First-principles data

We ran HSE06 on MgCd5Ir4Ag2 (I4/mmm) and found that its theoretical bandgap is 0.00 eV. When LiBrF2 (P6_3/mmc) is calculated with HSE06, the theoretical bandgap is 2.35 eV. When ordered Cd0.75Hg0.25Se (I-42m) is calculated with PBEsol (remark: doubtful: the gap is so narrow that the bands may be crossed or inverted), the theoretical lowest direct band-gap energy E_dir is 0.092 eV. When zinc-blende BeS is calculated with HSE06, the theoretical lowest direct band-gap energy E_dir is 6.947 eV. We ran PBEsol on Ta2V4C3 (P3m1) (remark: doubtful) and found that its phonon resistivity ρ_ph perpendicular to c at room temperature is 33.30 micro-ohm cm, its c-axis electron-phonon resistivity at room temperature is 40.69 micro-ohm cm, its dimensionless electron–phonon coupling λ_el-ph is 0.164 and its average distance an electron travels between collisions at room temperature is 10.94 nm. When Sr2CaSbBr3 (P4/mmm) is calculated with PBEsol, the m_e* is 0.38 m_e. When RePd2 (Cmcm) is calculated with HSE06, the theoretical bandgap is 0.00 eV. We ran r2SCAN on YScCdAg (P4mm) (remark: doubtful) and found that its phonon resistivity ρ_ph perpendicular to c at room temperature is 30.11 micro-ohm cm, its dimensionless electron–phonon coupling λ_el-ph is 0.435 and its average distance an electron travels between collisions at room temperature is 3.928 nm. When CaPtAs2O8 (C2/m) (+2% biaxial strain in the (001) plane, other dimensions held) is calculated with PET-MAD-S 1.6 (machine-learned potential), the strain energy is 6.052 meV/atom and the mean in-plane stress σ_∥ (positive = tensile) is 3.646 GPa. When Sn3C3Si2 (P3m1) is calculated with PBEsol, the elastic-constant Debye temperature T_D is 388.3 K. We ran SevenNet-l3i5 (machine-learned potential) on BaCaAu2Ag2 (P-3m1) (at 8 GPa) (remark: without LO-TO splitting) and found that its highest optical phonon frequency at Γ is 188 cm-1. We ran r2SCAN0 on SnS2 (I4/mcm) and found that its cell volume per atom is 22.4 Å³/atom. We ran PET-OMAD-S (machine-learned potential) on brownmillerite-type Sr2In2O5 (+1% uniaxial strain along [001]) and found that its strain energy is 0.587 meV/atom and its applied uniaxial stress (σ > 0 for tension) is 1.235 GPa. We ran rVV10 on VPtGe (P2_1/m) (+4.5% biaxial strain in the (100) plane) and found that its average DOS within approximately ±0.2 eV of the Fermi level is 0.647 states/eV per atom. We ran optB88-vdW on Hf2TiC2 (R-3m) and found that its cell volume per atom is 14.0 Å³/atom. We ran SevenNet-l3i5 (machine-learned potential) on BaPdTe (I4_1md) and found that its cell volume per atom is 30.4 Å³/atom.